DFT results

Q: What does r²SCAN give for Pb4Hg2S3Se3 (C2/m)?
A: The mean bond length between the Hg site and its 6 nearest neighbours is 2.882 Å.

Task: estimate the r²SCAN result for Pb2HgSnSe4 (P2/m).
Answer: mean bond length between the Hg site and its 6 nearest neighbours 2.950 Å